Simulation summary

[HSE06] Co2PtSiO4 (space group Fmm2): V/N = 12 Å³/atom
[r2SCAN] SrHgGeSe4 (space group Ama2), at 2 GPa: me* = 0.45 m₀
[HSE06] MoAu8 (space group I4/mmm): magnetic moment = 0.4 μB per atom
[r²SCAN+D3(BJ)] ZnGa2SiO6 (space group P-6m2): V/N = 10 Å³/atom
[r²SCAN+D3(BJ)] Sc2OS2 (space group P4/nmm): formation energy = -2.7 eV atom⁻¹
[MVS] RuPdGe2Si2 (space group R-3m), on the lattice of RuNiGe2Si2: mean density of states in a window of roughly ±0.2 eV centred on EF = 0.330 states/eV per atom
[PBEsol] ordered Al0.25Sc0.5In0.25N (space group P2/m): me* = 0.49 m₀
[PBEsol] Cd3ZnHg2O6 (space group C2/c): formation energy = -0.8 eV atom⁻¹